Simulation summary

InGa$_5$N$_5$As (space group Cm), neutral $\mathrm{V_{N}}$ center (site 1 of 5), 36-atom supercell, elemental reference states; HSE06 (remark: doubtful: it includes the strain energy of another functional's geometry); formation energy 1.8 eV
AgTaO$_3$ (space group R$\bar{3}$c), neutral $\mathrm{V_{Ag}}$ center, 40-atom supercell, elemental reference states; r2SCAN; formation energy 1.0 eV
La$_4$NiGa$_3$ (space group Pmm2), neutral $\mathrm{La_{Ni}}$ center, 32-atom supercell, elemental reference states; r2SCAN; formation energy 1.3 eV
Sc$_6$NbO$_{12}$ (space group R$\bar{3}$), neutral $\mathrm{O_{i}}$ center, 38-atom supercell, elemental reference states; PBEsol; formation energy 0.7 eV